amorphous HfO2 with 6.7 OH per nm², surface Hf atom (bonded to 6 O; 1.7 Å below the adsorbate-free surface's top heavy atom; one of 3 alike) beside reacted SiH2 (turned into H3OSi (with OH from the slab, on O)), coverage 0.84 per nm²; HSE06 ΔSCF on r²SCAN+rVV10 geometries (remark: its lab check passed, but had no case like this; one small patch, and a learned potential made the glass; its calibration, in a metal, may not carry over; other products may be lower; less sure, as electrons probably drifted into a level that the hole pulls down; less sure for a transition metal in a compound); Hf 4f7/2 core ionization energy (relative to the vacuum level of the surface with no adsorbate, calibrated using one experimental peak) 19.82 eV